Relaxed structures from a DFT study of Nb on Si's site at the Si core of the Lomer edge dislocation in SiC (F-43m)

They can include metastable forms and reference structures, such as a clean host or a free molecule. Learned potentials proposed many of the starting structures, and made any amorphous part.

The defect in the dipole's cell (C280NbSi279, charge +1), relaxed in r2SCAN:
560
Lattice="15.3561 -15.482 -1.5404 15.3562 15.482 1.5401 0 0 12.3218" pbc="T T T"
Si 15.306 -13.824 0.001
C 13.914 -12.653 0
C 16.966 -12.727 0
Si 15.746 -9.397 0
Si 18.829 -9.438 0.003
Si 12.737 -9.319 0
Si 9.729 -9.208 0
C 20.435 -8.355 -0.001
C 14.276 -8.264 0
C 17.314 -8.306 -0.001
C 8.188 -8.194 0
C 11.27 -8.206 0
Si 6.648 -5.166 0.001
Si 9.726 -5.162 0
Si 12.734 -5.07 0
Si 15.732 -4.989 0
Si 18.821 -4.948 0
Si 21.966 -4.878 0
Si 25.118 -4.878 0.001
C 8.185 -4.175 0.001
C 5.173 -4.064 0.003
C 11.193 -4.054 -0.001
C 14.164 -3.906 0
C 17.215 -3.861 0
C 20.339 -3.791 0
C 26.744 -3.792 0.001
C 23.542 -3.693 0
Si 7.027 -1.066 0.001
Si 9.342 -1.027 -0.004
Si 4.119 -0.722 0.012
Si 12.206 -0.676 0
Si 1.101 -0.596 0.002
Si 15.256 -0.584 0
Si 18.358 -0.516 0
Si 28.721 -0.52 0
Si 21.551 -0.364 0
Si 25.532 -0.366 0
C 5.808 0.319 0.059
C 15.064 -14.908 1.541
Si 14.071 -11.564 1.541
Si 17.12 -11.632 1.541
C 18.759 -10.56 1.541
C 15.664 -10.49 1.54
C 12.677 -10.374 1.54
Si 8.188 -7.184 1.541
Si 11.272 -7.186 1.54
Si 14.286 -7.195 1.54
Si 17.325 -7.191 1.54
Si 20.436 -7.201 1.541
Si 23.544 -7.203 1.541
C 6.641 -6.176 1.541
C 9.733 -6.174 1.54
C 12.776 -6.116 1.54
C 15.788 -6.082 1.54
C 18.868 -6.076 1.54
C 21.988 -6.035 1.54
Si 8.19 -3.176 1.54
Si 5.242 -3.027 1.543
Si 11.124 -3.012 1.538
Si 14.043 -2.822 1.54
Si 17.098 -2.759 1.54
Si 20.257 -2.666 1.54
Si 26.825 -2.668 1.541
Si 23.541 -2.537 1.54
C 6.766 -2.052 1.547
C 9.599 -2.039 1.536
C 12.446 -1.756 1.54
C 15.466 -1.671 1.54
C 18.56 -1.612 1.54
C 28.522 -1.615 1.541
C 21.772 -1.481 1.54
C 25.312 -1.481 1.54
Si 10.157 1.436 1.542
Si 3.034 1.591 1.543
Si 13.336 1.598 1.541
Si 16.422 1.661 1.54
Si 19.441 1.757 1.54
Si 27.645 1.757 1.54
Si 22.255 2.085 1.54
Si 24.832 2.085 1.54
C 8.192 2.415 1.535
C 4.776 2.655 1.543
C 11.602 2.659 1.54
C 14.767 2.758 1.54
C 17.818 2.83 1.54
C 20.702 3.048 1.54
C 26.386 3.048 1.54
C 23.544 3.322 1.54
Si 6.628 5.951 1.543
Si 9.765 5.961 1.548
Si 12.909 6.043 1.543
Si 15.986 6.085 1.541
Si 18.995 6.161 1.541
Si 22.003 6.274 1.54
C 8.191 7.113 1.541
C 11.305 7.136 1.544
C 14.42 7.178 1.542
C 17.456 7.217 1.541
C 20.462 7.275 1.541
Si 18.99 10.402 1.542
Si 12.906 10.532 1.541
Si 15.991 10.486 1.542
C 14.51 11.618 1.541
C 17.558 11.566 1.543
C 3.91 -1.779 1.551
Si 6.23 1.451 1.574
Si 15.309 -13.822 3.081
C 13.915 -12.653 3.081
C 16.968 -12.726 3.081
Si 15.746 -9.396 3.081
Si 18.826 -9.438 3.081
Si 12.736 -9.319 3.081
Si 9.729 -9.208 3.081
C 20.432 -8.353 3.081
C 14.276 -8.264 3.081
C 17.313 -8.304 3.081
C 8.188 -8.195 3.081
C 11.27 -8.206 3.081
Si 6.65 -5.164 3.081
Si 9.727 -5.161 3.08
Si 12.734 -5.07 3.08
Si 15.732 -4.989 3.081
Si 18.821 -4.948 3.081
Si 21.965 -4.878 3.081
Si 25.119 -4.878 3.081
C 8.187 -4.174 3.08
C 5.177 -4.062 3.083
C 11.195 -4.054 3.079
C 14.164 -3.906 3.08
C 17.216 -3.861 3.081
C 20.339 -3.791 3.081
C 26.745 -3.792 3.081
C 23.542 -3.693 3.081
Si 7.041 -1.04 3.086
Si 9.34 -1.036 3.082
Si 4.167 -0.686 3.083
Si 12.204 -0.678 3.081
Si 1.116 -0.589 3.081
Si 15.255 -0.584 3.081
Si 18.358 -0.516 3.081
Si 28.726 -0.518 3.081
Si 21.551 -0.364 3.081
Si 25.533 -0.366 3.081
C 5.897 0.375 3.088
C 10.481 0.379 3.081
C 2.796 0.511 3.081
C 13.579 0.516 3.081
C 16.667 0.576 3.081
C 19.763 0.672 3.081
C 27.324 0.672 3.081
C 22.725 1.068 3.081
C 24.361 1.068 3.081
Si 8.189 3.587 3.084
Si 4.905 3.769 3.087
Si 11.472 3.764 3.082
Si 14.611 3.85 3.081
Si 17.66 3.917 3.081
Si 20.61 4.099 3.081
Si 26.477 4.099 3.081
Si 23.544 4.287 3.081
C 6.596 4.785 3.081
C 9.78 4.785 3.081
C 12.973 4.923 3.081
C 16.069 4.993 3.081
C 19.055 5.108 3.081
C 22.014 5.269 3.081
C 25.074 5.27 3.081
Si 11.297 8.283 3.083
Si 14.405 8.288 3.082
Si 17.442 8.283 3.082
Si 20.459 8.293 3.081
C 9.742 9.447 3.081
C 12.863 9.408 3.082
C 15.941 9.396 3.082
C 18.952 9.361 3.082
Si 17.673 12.644 3.086
Si 14.625 12.718 3.082
C 16.257 13.804 3.083
C 15.064 -14.908 4.621
Si 14.071 -11.564 4.621
Si 17.12 -11.632 4.62
C 18.759 -10.56 4.621
C 15.664 -10.49 4.621
C 12.677 -10.374 4.621
Si 8.189 -7.184 4.621
Si 11.272 -7.186 4.621
Si 14.286 -7.195 4.621
Si 17.325 -7.191 4.621
Si 20.436 -7.201 4.621
Si 23.544 -7.203 4.62
C 6.642 -6.176 4.621
C 9.734 -6.174 4.621
C 12.776 -6.115 4.621
C 15.788 -6.082 4.621
C 18.868 -6.076 4.621
C 21.988 -6.035 4.621
Si 8.189 -3.174 4.621
Si 5.249 -3.021 4.621
Si 11.126 -3.015 4.621
Si 14.044 -2.822 4.621
Si 17.098 -2.759 4.621
Si 20.257 -2.666 4.621
Si 26.827 -2.668 4.621
Si 23.541 -2.537 4.621
C 6.769 -2.049 4.621
C 9.604 -2.046 4.621
C 3.927 -1.764 4.621
C 12.447 -1.758 4.621
C 15.466 -1.671 4.621
C 18.561 -1.612 4.621
C 28.525 -1.614 4.621
C 21.772 -1.481 4.621
C 25.314 -1.481 4.621
Si 6.241 1.444 4.621
Si 10.149 1.437 4.621
Si 3.044 1.596 4.621
Si 13.333 1.598 4.621
Si 16.421 1.661 4.621
Si 19.44 1.757 4.621
Si 27.646 1.757 4.621
Si 22.255 2.085 4.621
Si 24.832 2.085 4.621
C 8.184 2.412 4.621
C 4.781 2.655 4.621
C 11.598 2.657 4.621
C 14.765 2.758 4.621
C 17.817 2.829 4.621
C 20.702 3.048 4.621
C 26.386 3.048 4.621
C 23.544 3.322 4.621
Si 9.754 5.949 4.621
Si 6.622 5.952 4.621
Si 12.904 6.04 4.621
Si 15.984 6.084 4.621
Si 18.994 6.161 4.621
Si 22.003 6.273 4.621
C 8.187 7.112 4.621
C 11.299 7.13 4.621
C 14.417 7.176 4.621
C 17.455 7.216 4.621
C 20.462 7.274 4.621
Si 18.993 10.405 4.622
Si 12.907 10.533 4.621
Si 15.993 10.487 4.623
C 14.513 11.619 4.622
C 17.561 11.567 4.624
Si 15.306 -13.824 6.161
C 13.914 -12.653 6.161
C 16.966 -12.727 6.161
Si 15.746 -9.396 6.161
Si 18.829 -9.438 6.158
Si 12.737 -9.319 6.161
Si 9.729 -9.208 6.161
C 20.435 -8.355 6.162
C 14.276 -8.264 6.161
C 17.314 -8.305 6.162
C 8.188 -8.194 6.161
C 11.27 -8.206 6.161
Si 6.65 -5.164 6.161
Si 9.727 -5.161 6.162
Si 12.734 -5.07 6.162
Si 15.733 -4.989 6.161
Si 18.822 -4.948 6.161
Si 21.966 -4.878 6.161
Si 25.119 -4.878 6.16
C 8.187 -4.174 6.161
C 5.177 -4.062 6.159
C 11.195 -4.054 6.163
C 14.164 -3.906 6.161
C 17.216 -3.861 6.161
C 20.34 -3.791 6.161
C 26.745 -3.792 6.161
C 23.542 -3.693 6.161
Si 7.041 -1.04 6.156
Si 9.34 -1.036 6.16
Si 4.167 -0.686 6.159
Si 12.204 -0.677 6.161
Si 1.116 -0.589 6.161
Si 15.255 -0.584 6.161
Si 18.358 -0.516 6.161
Si 28.726 -0.518 6.161
Si 21.551 -0.364 6.161
Si 25.533 -0.366 6.161
C 5.897 0.375 6.153
C 10.481 0.379 6.161
C 2.796 0.511 6.161
C 13.579 0.516 6.161
C 16.667 0.576 6.161
C 19.763 0.672 6.161
C 27.324 0.672 6.161
C 22.725 1.068 6.161
C 24.361 1.068 6.161
Si 8.189 3.587 6.158
Si 4.905 3.769 6.155
Si 11.472 3.764 6.16
Si 14.611 3.85 6.161
Si 17.66 3.917 6.161
Si 20.61 4.099 6.161
Si 26.478 4.099 6.161
Si 23.544 4.287 6.161
C 6.596 4.785 6.161
C 9.78 4.785 6.161
C 12.973 4.922 6.161
C 16.069 4.992 6.161
C 19.055 5.107 6.161
C 22.014 5.269 6.161
C 25.074 5.27 6.161
Si 11.298 8.282 6.159
Si 14.405 8.287 6.16
Si 17.443 8.283 6.161
Si 20.46 8.293 6.161
C 9.742 9.447 6.161
C 12.864 9.407 6.16
C 15.941 9.395 6.161
C 18.953 9.361 6.161
Si 14.629 12.72 6.161
Si 17.683 12.653 6.161
C 16.264 13.808 6.161
C 15.056 -14.91 7.701
Si 14.071 -11.565 7.701
Si 17.119 -11.635 7.701
C 18.763 -10.562 7.702
C 15.665 -10.49 7.702
C 12.677 -10.374 7.701
Si 8.188 -7.184 7.701
Si 11.273 -7.186 7.701
Si 14.287 -7.195 7.702
Si 17.326 -7.192 7.701
Si 20.437 -7.201 7.701
Si 23.546 -7.203 7.7
C 6.641 -6.176 7.701
C 9.734 -6.174 7.701
C 12.777 -6.116 7.702
C 15.788 -6.083 7.702
C 18.868 -6.076 7.701
C 21.989 -6.036 7.701
Si 8.19 -3.176 7.702
Si 5.242 -3.027 7.699
Si 11.124 -3.012 7.703
Si 14.043 -2.822 7.701
Si 17.098 -2.759 7.701
Si 20.257 -2.666 7.701
Si 26.825 -2.668 7.701
Si 23.541 -2.537 7.701
C 6.766 -2.052 7.695
C 9.599 -2.039 7.706
C 3.91 -1.779 7.691
C 12.446 -1.756 7.702
C 15.466 -1.671 7.701
C 18.561 -1.612 7.701
C 28.522 -1.615 7.701
C 21.772 -1.481 7.701
C 25.313 -1.482 7.701
Si 10.157 1.436 7.7
Si 6.23 1.451 7.668
Si 3.034 1.591 7.699
Si 13.336 1.597 7.701
Si 16.422 1.661 7.701
Si 19.441 1.757 7.701
Si 27.645 1.757 7.701
Si 22.255 2.085 7.701
Si 24.832 2.085 7.701
C 8.192 2.415 7.707
C 4.776 2.655 7.699
C 11.602 2.659 7.701
C 14.767 2.758 7.701
C 17.818 2.83 7.701
C 20.702 3.048 7.701
C 26.386 3.048 7.701
C 23.544 3.322 7.701
Si 6.628 5.951 7.699
Si 9.765 5.961 7.694
Si 12.909 6.043 7.699
Si 15.986 6.084 7.701
Si 18.995 6.161 7.701
Si 22.004 6.273 7.701
C 8.191 7.113 7.701
C 11.305 7.136 7.697
C 14.42 7.178 7.7
C 17.456 7.217 7.701
C 20.462 7.274 7.701
Si 18.993 10.404 7.7
Si 12.907 10.532 7.7
Si 15.993 10.486 7.699
C 14.513 11.618 7.7
C 17.561 11.567 7.698
Si 15.297 -13.826 9.242
C 13.91 -12.653 9.242
C 16.956 -12.73 9.241
Si 15.747 -9.397 9.242
Si 18.831 -9.438 9.241
Si 12.737 -9.319 9.242
Si 9.729 -9.208 9.242
C 20.436 -8.354 9.241
C 14.277 -8.264 9.242
C 17.316 -8.306 9.241
C 8.188 -8.194 9.242
C 11.27 -8.206 9.242
Si 6.648 -5.166 9.241
Si 9.726 -5.162 9.242
Si 12.734 -5.07 9.242
Si 15.732 -4.989 9.242
Si 18.822 -4.948 9.241
Si 21.966 -4.878 9.241
Si 25.119 -4.878 9.241
C 8.185 -4.175 9.241
C 5.173 -4.064 9.239
C 11.194 -4.054 9.243
C 14.164 -3.906 9.242
C 17.216 -3.861 9.241
C 20.34 -3.791 9.241
C 26.744 -3.792 9.241
C 23.542 -3.693 9.241
Si 7.027 -1.066 9.241
Si 9.342 -1.028 9.246
Si 4.118 -0.722 9.23
Si 12.206 -0.676 9.242
Si 1.101 -0.596 9.24
Si 15.256 -0.584 9.241
Si 18.358 -0.516 9.241
Si 28.721 -0.52 9.241
Si 21.551 -0.365 9.241
Si 25.532 -0.366 9.241
C 5.808 0.319 9.183
C 10.482 0.387 9.246
C 2.777 0.503 9.239
C 13.582 0.516 9.242
C 16.669 0.576 9.242
C 19.764 0.672 9.241
C 27.321 0.671 9.241
C 22.725 1.068 9.241
C 24.361 1.068 9.241
Si 8.249 3.611 9.232
Si 4.914 3.775 9.222
Si 11.491 3.769 9.239
Si 14.618 3.851 9.241
Si 17.663 3.917 9.242
Si 20.611 4.099 9.241
Si 26.477 4.1 9.241
Si 23.544 4.287 9.241
C 6.612 4.779 9.246
C 9.806 4.808 9.231
C 12.983 4.928 9.24
C 16.073 4.994 9.241
C 19.057 5.108 9.241
C 22.015 5.27 9.241
C 25.074 5.27 9.241
Si 11.299 8.283 9.24
Si 14.406 8.288 9.241
Si 17.443 8.283 9.241
Si 20.459 8.293 9.241
C 9.743 9.447 9.241
C 12.864 9.407 9.241
C 15.942 9.396 9.24
C 18.953 9.361 9.24
Si 17.673 12.644 9.236
Si 14.625 12.717 9.24
C 16.257 13.804 9.24
C 15.056 -14.91 10.782
Si 14.071 -11.565 10.782
Si 17.119 -11.635 10.782
C 18.763 -10.562 10.781
C 15.665 -10.491 10.781
C 12.677 -10.374 10.782
Si 8.188 -7.185 10.782
Si 11.272 -7.187 10.782
Si 14.287 -7.195 10.782
Si 17.326 -7.192 10.782
Si 20.437 -7.201 10.782
Si 23.545 -7.203 10.783
C 6.64 -6.176 10.782
C 9.733 -6.175 10.782
C 12.777 -6.116 10.782
C 15.788 -6.083 10.782
C 18.868 -6.076 10.781
C 21.989 -6.036 10.782
Si 8.186 -3.18 10.782
Si 5.235 -3.034 10.782
Si 11.122 -3.013 10.782
Si 14.043 -2.822 10.782
Si 17.098 -2.759 10.782
Si 20.257 -2.666 10.782
Si 26.824 -2.669 10.782
Si 23.541 -2.537 10.782
C 6.756 -2.061 10.782
C 9.594 -2.041 10.782
C 3.908 -1.779 10.782
C 12.444 -1.757 10.782
C 15.465 -1.671 10.782
C 18.56 -1.612 10.782
C 28.52 -1.615 10.782
C 21.772 -1.481 10.782
C 25.312 -1.482 10.782
Nb 6.39 1.441 10.782
Si 10.194 1.47 10.782
Si 3.005 1.569 10.782
Si 13.348 1.602 10.782
Si 16.427 1.662 10.782
Si 19.443 1.757 10.782
Si 27.642 1.756 10.782
Si 22.255 2.085 10.782
Si 24.831 2.085 10.782
C 8.381 2.473 10.782
C 4.731 2.653 10.782
C 11.639 2.667 10.782
C 14.778 2.759 10.782
C 17.822 2.83 10.782
C 20.703 3.048 10.782
C 26.384 3.048 10.782
C 23.544 3.322 10.782
Si 6.63 5.953 10.782
Si 9.767 5.961 10.782
Si 12.911 6.043 10.782
Si 15.988 6.085 10.782
Si 18.996 6.161 10.782
Si 22.003 6.274 10.782
C 8.193 7.113 10.782
C 11.307 7.135 10.782
C 14.421 7.179 10.782
C 17.457 7.217 10.782
C 20.462 7.275 10.782
Si 18.99 10.402 10.78
Si 12.906 10.532 10.782
Si 15.991 10.485 10.781
C 14.511 11.618 10.781
C 17.558 11.566 10.78
C 10.482 0.387 12.318
C 2.777 0.503 12.325
C 13.582 0.516 12.321
C 16.669 0.576 12.322
C 19.764 0.672 12.322
C 27.321 0.672 12.322
C 22.725 1.068 12.322
C 24.36 1.068 12.322
Si 8.249 3.611 12.332
Si 4.914 3.775 12.342
Si 11.491 3.769 12.324
Si 14.618 3.851 12.322
Si 17.663 3.917 12.322
Si 20.611 4.099 12.322
Si 26.477 4.1 12.322
Si 23.544 4.287 12.322
C 6.612 4.779 12.318
C 9.806 4.808 12.332
C 12.983 4.928 12.324
C 16.073 4.994 12.322
C 19.057 5.108 12.322
C 22.015 5.27 12.322
C 25.074 5.27 12.322
Si 11.299 8.283 12.324
Si 14.405 8.288 12.323
Si 17.443 8.283 12.322
Si 20.459 8.293 12.322
C 9.743 9.447 12.322
C 12.864 9.407 12.323
C 15.941 9.397 12.322
C 18.952 9.362 12.322
Si 17.669 12.641 12.322
Si 14.622 12.716 12.322
C 16.254 13.802 12.322
